Calculated properties

At the DFT-PBE level, cubic perovskite TiPbO3 (starting symmetry: Pmmm) (remark: doubtful: it includes the strain energy of another functional's geometry) shows a ΔE relative to Pm-3m of -0.12 meV atom⁻¹.

At the DFT (r2SCAN) level, perovskite SnSrO3 [Pnma] (remark: doubtful: it includes the strain energy of another functional's geometry) shows a ΔE relative to Pm-3m of -32.16 meV atom⁻¹.

According to WC, cubic ZrBaO3 (relaxed from orthorhombic Amm2) (remark: doubtful: it includes the strain energy of another functional's geometry) has a ΔE relative to Pm-3m of 0.82 meV atom⁻¹.

At the DFT-PBEsol level, HfPbO3 [P4mm] shows a ΔE relative to Pm-3m of -23.77 meV atom⁻¹.